Computed values

1. LaMoN₃ [#63]: r2SCAN meta-GGA lowest optical phonon at the zone centre (negative if imaginary) 79.68 cm⁻¹
2. AgMg₃Zn₂ [#38]: PET-OMat-S (machine-learned potential) lowest optical phonon at the zone centre (negative if imaginary) 68.88 cm⁻¹
3. AuGaSe₂ [#115]: rev-vdW-DF2 lowest optical phonon at the zone centre (negative if imaginary) -57.38 cm⁻¹
4. LaAgSn [P63mc]: PET-MAD-S 1.6 (machine-learned potential) lowest optical phonon at the zone centre (negative if imaginary) 66.79 cm⁻¹
5. Mg2PdO4 [Cmmm]: WC lowest optical phonon at the zone centre (negative if imaginary) 166.0 cm⁻¹
6. MoNiAl₂ [#225], +2% (001) biaxial strain: MACE-MPA-0 (machine-learned potential) lowest optical phonon at the zone centre (negative if imaginary) 140.6 cm⁻¹
7. CdPtAl₅ [#123]: DFT (PBEsol) lowest optical phonon at the zone centre (negative if imaginary) 63.52 cm⁻¹
8. Co₃InN [#221]: HSE06 hybrid DFT lowest optical phonon at the zone centre (negative if imaginary) 172.6 cm⁻¹
9. EuTi2Ir2 [I4/mmm]: HSE12s lowest optical phonon at the zone centre (negative if imaginary) 93.71 cm⁻¹
10. Ba₃OS₂ [#164]: DFT-LDA lowest optical phonon at the zone centre (negative if imaginary) 56.47 cm⁻¹, mean electronic relative permittivity 5.120, long-wavelength refractive index (mean over directions) 2.263, birefringence (extraordinary less ordinary index) 0.013
11. ordered SrPb₂Te₂.₅S₀.₅ [#12], same cell size and shape as Sr₂Sn₄Te₅S: r2SCAN meta-GGA lowest optical phonon at the zone centre (negative if imaginary) 28.26 cm⁻¹
12. SnPbS₂ [#166]: r2SCAN meta-GGA lowest optical phonon at the zone centre (negative if imaginary) -54.91 cm⁻¹